TlBaBiTeO6 [#129]; r2SCAN; E_form -1.61 eV/atom